Simulation summary

* ordered Cd0.25Zn0.75O [#8], (010) face, 8.3 Å thin film: GGA-PBE (remark: doubtful: it includes the strain energy of another functional's geometry) E_surf 0.95 J/m^2
* ZrSiC2 [#156], neutral C monovacancy (V_{C}) (next to 1 Si and 3 Zr), 32-site supercell, all Δμ = 0 relative to the elemental phases: r²SCAN defect formation enthalpy ΔH_f 1.45 eV
* germanium selenide, sheet: GGA-PBEsol electron affinity (EA) 3.42 eV
* In3PAs2 [#20]: GGA-PBEsol a-axis lattice constant 6.012 Å, b lattice parameter 18.00 Å, length of lattice vector c 6.011 Å, density 5.363 g/cc, average nearest-neighbor distance ⟨d_NN⟩ 2.577 Å, smallest interatomic separation 2.553 Å
* Ta2VC3 [#71], (010) face, 6.5 Å thin film: PET-OMAD-S (machine-learned potential) E_surf 1.52 J/m^2
* ordered ZnSn0.5Si0.5O3 [#146]: GGA-PBEsol ε_s 15.3
* lead selenide [#63], sheet, 1 ML: GGA-PBE (remark: doubtful: it includes the strain energy of another functional's geometry) E_f -0.49 eV atom⁻¹
* zinc-blende ZnTe, Te-site As (As_{Te}), 1-in-16 replacement: GGA-PBEsol energy of substitution 1.04 eV
* AuCuSb [#25], (010) face, 14.7 Å thin film: r²SCAN density of states within about 0.2 eV of the Fermi energy 0.319 states/eV per atom
* ε-indium monoselenide, In-site Pb (Pb_{In}) (site 2 of 2), 1-in-16 replacement: PET-OMat-S+D3(BJ) (machine-learned potential) energy of substitution 1.07 eV
* NbVC2 [#166], neutral Nb monovacancy (v_{Nb}), supercell size: 28 atoms: GGA-PBE density of states within about 0.4 eV of the Fermi energy 0.388 states/eV per atom
* Y3InN4 [#47], neutral Cu interstitial defect (Cu_{i}), 32-site supercell, all Δμ = 0 relative to the elemental phases: MACE-MPA-0 (machine-learned potential) defect formation enthalpy ΔH_f 3.67 eV
* AuCuSn2 [#164], (11-20) face, 8.6 Å thin film: LDA (remark: doubtful: it includes the strain energy of another functional's geometry) E_surf 1.12 J/m^2
* RuNiGeSi [#4]: GGA-PBE lowest zone-centre optic mode frequency (negative when imaginary) 105.2 cm-1
* Cr3CoS4Br4, sheet: PET-OMat-S (machine-learned potential) mixing enthalpy ΔH_mix with respect to CrSBr and CoSBr in the same 2D structure 24.54 meV atom⁻¹
* KYCdAs2 [#36]: GGA-PBEsol volume per atom 26.1 Å³/atom